Calculations on an N dangling bond (backed by two Si) near the interface of nitrided SiO2 on Si0.75Ge0.25(110) strained to Si (d_int = 0.2 Å (in Si0.75Ge0.25, from interface #2)) with r²SCAN (remark: one site in one model; one charge is only metastable; the defect moves or rebonds away from this site; the same calculation in HSE06 failed its lab check on Si and SiC) yield an ε(0/-1) − E_VBM, Si0.75Ge0.25 of 0.86 eV.

With r²SCAN, we obtain for an extra hydrogen atom in an interstitial position near the boundary between HfO2/SiO2 and the (001) face of Si0.75Ge0.25 strained to match silicon (bottom (001) Si0.75Ge0.25/SiO2 interface #4, site 6.6 Å into Si0.75Ge0.25, 2-fold coordinated to Si at q = +1, 1-fold to Si at q = -1) (remark: one site in one model; the same calculation in HSE06 missed its lab check) an ε(+1/-1) − E_VBM, Si0.75Ge0.25 of 0.30 eV.

With r²SCAN, we obtain for the H interstitial at the interface of coherently strained Si0.75Ge0.25 on Si(001) (4.1 Å into Si, measured from interface 1, 2 Si bonds (q = +1), 1 Si bonds (q = -1)) (remark: one site in one model; its depth differs with its charge; the same calculation in HSE06 missed its lab check) an ε(+1/-1) − E_VBM, Si0.75Ge0.25 of 0.31 eV.